Simulation summary

r²SCAN gives the (103) surface of EuPd2Si2 (I4/mmm) (ending in Pd over Si) a specific surface energy of 1.13 J/m².